Simulation summary

Within optPBE-vdW, ordered Cu₂GeSe₀.₅S₀.₅Te₂ (space group #8) is found to have a near-Fermi-level density of states (DOS, window half-width ≈ 0.4 eV) of 0.310 states/eV per atom. the In₃AsSSe₂ (100) surface (space group #31) (8.2 Å film) was studied in hybrid DFT (HSE06), where its calculated lowest direct bandgap equals 1.949 eV. Hf on the Au site in TiAu₄ (space group #87) (25% Hf) was studied in PBEsol+DMFT, where its largest local d moment surviving at long times in the paramagnet equals 0.293 Bohr magnetons and its largest unscreened (instantaneous) d-shell local moment equals 1.677 Bohr magnetons. Within DFT-PBEsol, the Rb₂AgNbS₄ (100) surface (space group #70) (4.4 Å film) is found to have a work function φ of 3.6 eV. Au substituting for Pt in SrCaPtAl (space group R3m) (14.3% Au) was studied in DFT (r2SCAN), where its near-Fermi-level density of states (DOS, window half-width ≈ 0.4 eV) equals 0.744 states/eV per atom. Within vdW-DF3-opt1, a neutral Se interstitial in WMo3Se5Te3 (space group Pm) (24-atom cell, from the pure elements) (remark: doubtful: it includes the strain energy of another functional's geometry) is found to have a ΔEf of 2.2 eV. Within EAM (force field), Au₂Ag₇ (space group #189) is found to have an elastic tensor component C44 of 14.90 GPa, a Poisson's ratio (Voigt–Reuss–Hill average) of 0.385, a polycrystalline P-wave velocity of 3.393 km s⁻¹, a polycrystalline shear wave velocity of 1.470 km s⁻¹ and a Debye temperature from elastic constants of 191.3 K. Cd on the In site in Cs₂InCl₅ (space group #107) (1 in 4) was studied in hybrid DFT (HSE06), where its calculated largest spacing between adjacent energy levels near the Fermi level equals 3.991 eV, its calculated gap between the highest occupied and lowest unoccupied levels equals 0.694 eV, its total spin magnetic moment of the cell equals 1 Bohr magnetons and its highest spin moment of any atom equals 0.186 Bohr magnetons.